DFT results

At the LDA on r2SCAN+rVV10 geometries level, N substituting for O at the 180° domain wall on (010) in ferroelectric orthorhombic (Pca2_1) HfO2 (with the tetragonal pattern kept and the polar layers in register, charge -1, defect at (0.25, 0.75, 0.25) of the non-polar parent's cell, 3-fold O site, one defect per 106 Å² of wall) (remark: not checked against measurements; uncorrected for its images' field, which can attract the wall) shows a binding energy of the defect to the domain wall, positive for attraction of 0.148 eV and a magnitude of the energy change of the defect from one domain to the other of 0.003 eV.
At the LDA on r2SCAN+rVV10 geometries level, Hf substituting for Zr at the 180° domain wall on (010) in ferroelectric orthorhombic (Pca2_1) Hf0.5Zr0.5O2 (with the tetragonal pattern reversed and the polar layers in register, which is locally Pbca, cations ordered in planes that alternate along c, charge 0, defect at (0.5, 0, 0.5) of the non-polar parent's cell, one defect per 53 Å² of wall) (remark: not checked against measurements) shows a binding energy of the defect to the domain wall, positive for attraction of 0.005 eV and a magnitude of the energy change of the defect from one domain to the other of 0.000 eV.
According to r2SCAN on r2SCAN+rVV10 geometries, F in place of O at the 180° domain wall on (010) in polar orthorhombic (Pca21) HfO2 (with the tetragonal pattern reversed and the polar layers in register, which is locally Pbca, charge +1, defect at (0.25, 0.25, 0.25) of the non-polar parent's cell, 4-fold O site, one defect per 53 Å² of wall) (remark: not checked against measurements; uncorrected for its images' field, which can attract the wall) has a binding energy of the defect to the domain wall, positive for attraction of 0.000 eV and a magnitude of the energy change of the defect from one domain to the other of 0.001 eV.
At the HSE06 on r2SCAN+rVV10 geometries level, Mg in place of Al paired with a vacancy of N at the 180° domain wall on (10-10) in wurtzite AlN (the zigzag inversion boundary IDB*, charge +2, defect at (0.333, 0.667, 0) and (-0.333, 0.333, 0) of the non-polar parent's cell, one defect per 93 Å² of wall) (remark: not checked against measurements; uncorrected for its images' field, which can attract the wall) shows a binding energy of the defect to the domain wall, positive for attraction of 0.576 eV and a magnitude of the energy change of the defect from one domain to the other of 0.000 eV.